wurtzite aluminium nitride in #186, pair made of a B atom occupying an Al lattice site and a Sc atom occupying an Al lattice site, charge -1, spin 1/2, about C1 symmetry, nucleus: Al with 4 N at 1.90 to 1.94 Å, 2.84 Å from the atom with the most spin by r2SCAN on HSE06 geometries => e²qQ/h of ²⁷Al -2.01 MHz, spin density integrated over the atom's Voronoi cell 0.121 electrons
sapphire (aluminum(III) oxide), Co atom occupying an Al lattice site, charge -2, spin 1, about C3 symmetry, nucleus: Al with 6 O at 1.77 to 2.02 Å, 3.18 Å from the atom with the most spin, mean of 3 alike by DFT-HSE06 => e²qQ/h of ²⁷Al -6.26 MHz, EFG asymmetry parameter η 0.45, spin density integrated over the atom's Voronoi cell 0.000 electrons